At the GGA-PBEsol level, the (11-20) surface of NiCo2SiGe in P3m1 (5.7 Å film) shows a density of states within about 0.2 eV of the Fermi level of 1.010 states/eV per atom.
At the GGA-PBEsol level, the (111) surface of fluorite-type CoSi2 in Fm-3m (15.3 Å film) shows a work function of 5.15 eV. Measurements on CoSi2 (Fm-3m) find a work function of 4.55 eV (polycrystal).